Simulation summary

Calculations on an In atom (neighbours O at 2.15, 2.16, 2.26, 2.26, 2.29 and 2.35 Å; nearest metal In at 3.12 Å) in indium zinc oxide (amorphous, 2 In per 1 Zn) (quenched structure 5, no defects) with r2SCAN meta-GGA (remark: not checked against measurements; a learned potential made the glass) yield an initial-state indium 1s core-electron binding energy minus its mean value in the film without defects of 0.20 eV.